## amorphous-phase InGaZnO4, O atom (bonded to 1 In, 2 Ga and 1 Zn; to 1 In, 1 Ga and 1 Zn without the defect; 2.64 Å from the defect) at interstitial H (charge -1; as H on metal; nearest metals Ga at 1.5 Å, Zn at 2.3 Å, Ga at 2.5 Å, Ga at 2.9 Å and Zn at 3.0 Å)
HSE06 on r²SCAN geometries results
remark: such values missed their lab check; a learned potential made the glass; the structure isn't a minimum in HSE06; usually not the lowest form at this charge
C_Q(¹⁷O): -1.03 MHz

## a-InZnO (In:Zn = 1:1), O atom (bonded to 3 In and 1 Zn at 2.09 to 2.34 Å), quenched, defect-free, sample ID 4
HSE06 on r²SCAN geometries results
remark: such values missed their lab check; a learned potential made the glass
C_Q(¹⁷O): 3.70 MHz

## non-crystalline In–Ga–Zn oxide with [In]:[Ga]:[Zn] = 2:2:1, O atom (bonded to 2 In and 1 Ga at 1.79 to 2.07 Å), quenched, defect-free, sample ID 1
r²SCAN with semicore states results
remark: such values missed their lab check; a learned potential made the glass
C_Q(¹⁷O): 5.43 MHz

## a-GaZnO (Ga:Zn = 1:5), O atom (bonded to 1 Ga and 3 Zn; 3.42 Å from the defect) at an O vacancy holding one H (charge +1; as H on metal; the missing O was bonded to 2 Ga and 1 Zn; nearest metals Ga at 1.7 Å, Zn at 1.8 Å, Ga at 3.0 Å, Zn at 3.5 Å and Zn at 3.5 Å)
r²SCAN results
remark: such values missed their lab check; a learned potential made the glass; includes a lasting rearrangement of the glass
C_Q(¹⁷O): 2.77 MHz
EFG asymmetry parameter η: 0.75

## non-crystalline In–Ga–Zn oxide with [In]:[Ga]:[Zn] = 2:1:1, O atom (bonded to 1 In and 2 Ga at 1.84 to 2.19 Å), quenched, defect-free, sample ID 6
HSE06 on r²SCAN geometries results
remark: such values missed their lab check; a learned potential made the glass
C_Q(¹⁷O): 5.33 MHz

## a-GaZnO (Ga:Zn = 5:1), O atom (bonded to 3 Ga; 2.64 Å from the defect) at an O vacancy (charge +2; the missing O was bonded to 1 Ga and 2 Zn; nearest metals Ga at 2.3 Å, Zn at 2.9 Å, Ga at 2.9 Å, Zn at 2.9 Å and Ga at 3.3 Å)
r²SCAN results
remark: such values missed their lab check; a learned potential made the glass
C_Q(¹⁷O): 6.41 MHz
EFG asymmetry parameter η: 0.36

## non-crystalline In–Ga–Zn oxide with [In]:[Ga]:[Zn] = 4:2:3, O atom (bonded to 2 In and 1 Zn; 2.99 Å from the defect) at an O vacancy holding one H (charge -1; as H on metal; the missing O was bonded to 1 In, 1 Ga and 2 Zn; nearest metals In at 1.4 Å, In at 2.1 Å, In at 2.1 Å, Zn at 3.0 Å and Ga at 3.4 Å)
HSE06 on r²SCAN geometries results
remark: such values missed their lab check; a learned potential made the glass; metals trap two of the electrons, and in HSE06 such forms are almost never as stable as charge +1
C_Q(¹⁷O): 6.50 MHz

## non-crystalline In–Ga–Zn oxide with [In]:[Ga]:[Zn] = 2:1:2, O atom (bonded to 2 In and 2 Ga at 1.92 to 2.44 Å), quenched, defect-free, sample ID 1
HSE06 on r²SCAN geometries results
remark: such values missed their lab check; a learned potential made the glass
C_Q(¹⁷O): 2.69 MHz

## amorphous In-Zn oxide (In:Zn = 2:1), O atom (bonded to 5 In; 3.56 Å from the defect) at interstitial H (charge +1; as a hydroxyl; nearest metals Zn at 2.3 Å, In at 2.6 Å, In at 2.6 Å, Zn at 2.6 Å and In at 2.9 Å)
LAK on r²SCAN geometries results
remark: such values missed their lab check; a learned potential made the glass
C_Q(¹⁷O): 2.95 MHz

## amorphous In-Ga-Zn oxide (In:Ga:Zn = 1:3:6), O atom (bonded to 1 In, 1 Ga and 1 Zn; 3.09 Å from the defect) at an O vacancy (charge 0; the missing O was bonded to 1 In, 1 Ga and 2 Zn; nearest metals Ga at 1.7 Å, Zn at 1.7 Å, Zn at 1.9 Å, In at 2.8 Å and Ga at 3.5 Å)
LAK on r²SCAN geometries results
remark: such values missed their lab check; a learned potential made the glass; the sign means little, as η is near 1
C_Q(¹⁷O): 3.93 MHz

## a-InZnO (In:Zn = 5:1), O atom (bonded to 4 In; 3.27 Å from the defect) at interstitial H (charge -1; as a hydroxyl; nearest metals In at 2.7 Å, In at 2.8 Å, In at 2.8 Å, In at 2.8 Å and In at 2.9 Å)
HSE06 on r²SCAN geometries results
remark: such values missed their lab check; a learned potential made the glass; metals trap two of the electrons, and in HSE06 such forms are almost never as stable as charge +1; includes a lasting rearrangement of the glass
C_Q(¹⁷O): 2.23 MHz